Task: estimate the r²SCAN result for CrPt6Cu (Fm-3m, no. 225).
Answer: magnetic moment 0.00 μB per atom

Q: What does r²SCAN give for siliceous ferrierite (SiO2) (Immm, no. 71)?
A: The nearest neighbours (Si–O) is 1.60 Å.

Q: What does r²SCAN give for Mg2(AsO4)F (Cc, no. 9)?
A: The nearest neighbours (As–O) is 1.67 Å, the nearest neighbours (Mg–F) is 1.95 Å and the nearest neighbours (Mg–O) is 2.01 Å.

Task: estimate the r2SCAN with spin–orbit coupling result for MgMnF6 (R-3).
Answer: magnetic anisotropy constant -0.027 MJ/m³, magnetic anisotropy energy -0.016 meV per magnetic atom and spin magnetisation 0.37 T